First-principles data

monoclinic C2SiW [Pm], uniaxial [010] strain of +1.5% by GGA-PBE => length of lattice vector a 5.671 angstrom, unit cell dimension b 3.193 angstrom, cell parameter along the c axis 13.12 angstrom, crystallographic density Dx 8.249 g/cm3, mean NN distance 1.919 angstrom, minimum first-shell distance around Si 1.843 angstrom
orthorhombic S3W [Imma], under biaxial strain of -1% in the (010) plane by GGA-PBEsol => length of lattice vector a 6.644 angstrom, unit cell dimension b 8.198 angstrom, cell parameter along the c axis 5.446 angstrom, crystallographic density Dx 6.269 g/cm3, mean NN distance 2.298 angstrom, minimum first-shell distance around W 2.338 angstrom
tetragonal O9Pb3Ru2Sn [P4/mmm] by GGA-PBEsol => length of lattice vector a 3.983 angstrom, cell parameter along the c axis 11.96 angstrom, crystallographic density Dx 9.511 g/cm3, mean NN distance 2.133 angstrom, minimum first-shell distance around O 1.933 angstrom, longest O bond length in the first coordination shell 2.080 angstrom
24R-SZn, uniaxial [0001] strain of -1% by GGA-PBEsol => length of lattice vector a 3.798 angstrom, cell parameter along the c axis 73.58 angstrom, crystallographic density Dx 4.226 g/cm3, mean NN distance 2.313 angstrom, minimum first-shell distance around S 2.311 angstrom, longest S bond length in the first coordination shell 2.319 angstrom [expt.: unstrained SZn (21R, R3m): a = 3.82, c = 65.52 Å; unstrained SZn (phase not stated): density = 4.1 g/cm³]